DFT results

[r2SCAN meta-GGA] Hf12Cs2N15 (C2/m, monoclinic): volume per atom = 14 Å³ per atom